Crystal; Space group; Case; Theory; Remark; a_iso(¹⁴N) [MHz]; Nitrogen-14 anisotropic hyperfine parameter (A∥ − a)/2 [MHz]; CQ(¹⁴N) [MHz]; N↑ − N↓ in the atom's Voronoi cell [electrons]
wurtzite aluminum nitride; P6_3mc; sulfur–zirconium defect pair (S_{N}–Zr_{Al}), charge +1, spin 1/2, about Cs symmetry, nucleus: N with 4 Al at 1.96 to 1.98 Å and 1 Zr at 2.42 Å, 2.42 Å from the atom with the most spin; PBEsol on HSE06 geometries; -; -1.04; 1.12; -0.37; 0.034
BN; F-43m; Si on B's site next to interstitial H, charge +1, spin 1/2, about C3v symmetry, nucleus: N with 4 B at 1.57 Å, 3.16 Å from the atom with the most spin, mean of 3 alike; DD-PBE0 on HSE06 geometries; this charge is never the stable one; 4.59; 0.18; 0.24; 0.002
alpha-gallium(III) nitride; -; manganese–tin defect pair (Mn_{Ga}–Sn_{Ga}), charge +1, spin 2, about C1 symmetry, nucleus: N with 2 Ga at 1.94 to 1.95 Å, 1 Sn at 2.02 Å and 1 Mn at 2.06 Å, 2.06 Å from the atom with the most spin; PBEsol on HSE06 geometries; -; 5.39; 0.82; -1.41; 0.103